| Compound | Symmetry | Method | Result |
|---|---|---|---|
| NiPd4Ag2 | #65 | r2SCAN | unscreened plasma energy of free electrons 6.15 eV; least unscreened plasma energy over polarisations 5.43 eV; lowest plasmon 7.62 eV; plasmonic quality −ε1/ε2 at 633 nm 0.64; sunlight absorbed by an opaque piece 29 %; daylight through a 10 nm film 26 % |
| PtAgAu | #156 | r2SCAN | unscreened plasma energy of free electrons 6.98 eV; least unscreened plasma energy over polarisations 5.73 eV; lowest plasmon 22.20 eV; plasmonic quality −ε1/ε2 at 633 nm 0.68; sunlight absorbed by an opaque piece 29 %; daylight through a 10 nm film 29 % |
| Nb2ZnC | #194 | r2SCAN | unscreened plasma energy of free electrons 2.47 eV; lowest plasmon 18.41 eV; sunlight absorbed by an opaque piece 45 %; daylight through a 10 nm film 26 %; width of hyperbolic range 0.00 eV; mean interband ε2 from 800 to 2500 nm 39 |
| Pd6CuAs | I4/mmm | r2SCAN | unscreened plasma energy of free electrons 4.39 eV; least unscreened plasma energy over polarisations 4.22 eV; plasmonic quality −ε1/ε2 at 633 nm 0.37; sunlight absorbed by an opaque piece 34 %; daylight through a 10 nm film 25 %; width of hyperbolic range 0.00 eV |